DFT results

[HSE06 on r2SCAN geometries] amorphous InGaZnO4 (cooled at 270 K/ps), O atom (bonded to 2 In, 1 Ga and 1 Zn; 2.78 Å from the defect) at interstitial H (charge -1; as H on metal; nearest metals Zn at 1.7 Å, In at 2.0 Å, Zn at 2.1 Å, Ga at 2.7 Å and Ga at 3.4 Å) (remark: such values missed their lab check; a learned potential made the glass; usually not the lowest form at this charge): quadrupole coupling C_Q of ¹⁷O = -2.24 MHz